| formula | case | method | remark | result |
|---|---|---|---|---|
| amorphous SiOCN with 11% H (modelled as Si40O40N18C10H14) | one triplet O2 molecule, at one cell's bottleneck, in a ring of 10 Si, 4 C and 6 O atoms, centred 1.34 Å from the nearest atom of the undisturbed glass, closest contact O to H 2.14 Å | transition-state theory on r2SCAN+rVV10 | not checked against measurements; the glass is a bond-switching model; the search can miss sites where the gas takes an electron or reacts; the barrier is only a lower bound for its path; uncertain by an order of magnitude or more; a real film may be far more permeable | log10 of that cell's dilute-gas permeability in mol/(m s Pa) at 25 °C -23.5; log10 of that cell's dilute-gas permeability in mol/(m s Pa) at 200 °C -20.3; log10 of that cell's dilute-gas permeability in mol/(m s Pa) at 400 °C -18.6 |
| Si44N62H26 supercell representing amorphous SiN:H with 20 at% H | one Ar atom, in a ring of 8 Si and 8 N atoms at the bottleneck of a single cell, with a closest contact of 2.22 Å (Ar–H), centered 1.36 Å from the nearest atom in the unperturbed amorphous structure | transition-state theory on r2SCAN+rVV10 | not checked against measurements; the glass is a bond-switching model; uncertain by an order of magnitude or more; a real film may be far more permeable | log10 of that cell's dilute-gas permeability in mol/(m s Pa) at 25 °C -59.3; log10 of that cell's dilute-gas permeability in mol/(m s Pa) at 200 °C -42.7; log10 of that cell's dilute-gas permeability in mol/(m s Pa) at 400 °C -34.3 |
| borophosphosilicate glass with three B and two P to 14 Si (modelled as Si28B6P4O75) | one H2 molecule | transition-state theory on rev-vdW-DF2 on r2SCAN+rVV10 geometries | not checked against measurements; the glass is a bond-switching model; uncertain by an order of magnitude or more; a real film may be far more permeable; in some cells one of the path's saddles is unconfirmed, so the barrier may be too low | decadic logarithm of the gas permeability coefficient in mol/(m s Pa), low-concentration limit, 25 °C, median of 5 model cells -19.4; decadic logarithm of the gas permeability coefficient in mol/(m s Pa), low-concentration limit, 200 °C, median of 5 model cells -16.9; decadic logarithm of the gas permeability coefficient in mol/(m s Pa), low-concentration limit, 400 °C, median of 5 model cells -15.6; decadic logarithm of the gas permeability coefficient in mol/(m s Pa), low-concentration limit, 900 °C, median of 5 model cells -14.2 |
| HfO2 glass | one H2 molecule | transition-state theory on PBE0-D3(BJ) on r2SCAN+rVV10 geometries | not checked against measurements; a learned potential made the glass; for the intact gas, which may also react with the glass; uncertain by an order of magnitude or more; a real film may be far more permeable; in some cells the gas reacts beyond the saddle, or a lower path may be missing | decadic logarithm of the gas permeability coefficient in mol/(m s Pa), low-concentration limit, 25 °C, median of 5 model cells -47.3; decadic logarithm of the gas permeability coefficient in mol/(m s Pa), low-concentration limit, 200 °C, median of 5 model cells -34.9; decadic logarithm of the gas permeability coefficient in mol/(m s Pa), low-concentration limit, 400 °C, median of 5 model cells -28.7 |